amorphous InGaZnO4, O atom (bonded to 2 In, 1 Ga and 1 Zn; 2.31 Å from the defect) at interstitial H (charge +1; as a hydroxyl; nearest metals Zn at 2.4 Å, Ga at 2.5 Å, In at 2.8 Å, In at 2.9 Å and Zn at 2.9 Å) / DFT (r2SCAN) (remark: such values missed their lab check; a learned potential made the glass; includes a lasting rearrangement of the glass) / ¹⁷O NMR quadrupolar coupling parameter C_Q: -3.46 MHz / quadrupolar asymmetry parameter η_Q: 0.86